Calculated properties

According to vdW-DF2, ZrTiSe4 in P2/m, No. 10 (biaxially strained by -3% in the (100) plane) has a calculated band gap Eg of 0.00 eV.